PBEsol run on PtCu2Ag [I-4m2, tetragonal] (remark: doubtful) finished: average Fermi velocity = 7.714 10⁵ m/s
GW (G0W0@PBEsol) run on RhTi2 [I4/mmm, tetragonal] finished: average Fermi velocity = 4.473 10⁵ m/s
PBEsol run on AuSn [I4/mmm] (remark: doubtful) finished: average Fermi velocity = 11.37 10⁵ m/s
BLYP run on FeS [P63/mmc] (remark: doubtful) finished: average Fermi velocity = 2.036 10⁵ m/s
r²SCAN run on MgZr3 [Pmmm, orthorhombic] (remark: doubtful) finished: average Fermi velocity = 2.316 10⁵ m/s
vdW-DF-cx run on HfGe [Cmcm, orthorhombic] (remark: doubtful) finished: average Fermi velocity = 4.553 10⁵ m/s
r2SCAN+D3(BJ) run on AgCa3 [P-6m2, hexagonal] (remark: doubtful) finished: average Fermi velocity = 3.771 10⁵ m/s
HISS run on Ag2SiSn [P4/mmm, tetragonal], lattice parameters set to Ag2GaSn values (remark: doubtful) finished: average Fermi velocity = 11.99 10⁵ m/s